Computed values

- orthorhombic W₂B₃ (tungsten boride) (space group Imm2), (100) face, 12.1 Å thick layer: MS-PBEl (remark: doubtful: it includes the strain energy of another functional's geometry) γ_surf 3.41 J/m2